First-principles data

PBE predicts that ordered AlP$_{0.5}$As$_{0.5}$ [R3m, rhombohedral] (under biaxial strain of +0.75% in the (11$\bar{2}$0) plane) has a ΔE vs. the undeformed cell of 1.223 meV per atom and an average in-plane stress (tensile positive) of 1.169 GPa.
PBEsol predicts that MnAs [Pnma] has a unit cell dimension a of 5.409 Å, a b of 3.374 Å, a unit-cell parameter c of 5.970 Å, a theoretical density of 7.915 g/cm³, an average nearest-neighbor distance of 2.335 Å and a minimum Mn–neighbor distance d$_{min}$ of 2.335 Å. When MnAs (phase not stated) is measured, the density is 6.18 g/cm³ (hexagonal).